Computed values

## ordered CdSe0.25Te0.75 [#6], biaxially strained by -0.5% in the (001) plane
r²SCAN results
strain-induced change in total energy: 0.330 meV atom⁻¹
avg. in-plane stress (+ = tension): -0.315 GPa

## ZnSiN2 [I-42d], +0.5% biaxial strain in the (001) plane
DD-r²SCANH results
calculated min. direct gap: 5.356 eV

## Hf3TiCN3 [P3m1]
HSE06 results
mean density of states in a window of roughly ±0.2 eV centred on E_F: 0.215 states/eV per atom

## Y3Ru2Zn [#123]
r²SCAN results
phonon-limited basal-plane resistivity at room temperature: 14.98 μΩ cm
phonon-induced electrical resistivity in the c direction at room temperature: 23.87 μΩ cm
electron-phonon coupling constant λ: 0.435
electron mean free path at room temperature: 8.007 nm